First-principles data

## LaRhSi₂ (Cmcm, orthorhombic)
r²SCAN+rVV10 results
magnetic moment per atom: 0.00 Bohr magnetons per atom

## Na₃TaO₄ (I4̄3m, cubic)
r²SCAN results
magnetic moment per atom: 0.00 Bohr magnetons per atom

## BeMnF₄ (I4̄2m, tetragonal)
r²SCAN+U results
magnetic moment per atom: 0.00 Bohr magnetons per atom

## SrNbO3 (I4/mcm)
r²SCAN results
magnetic moment per atom: 0.00 Bohr magnetons per atom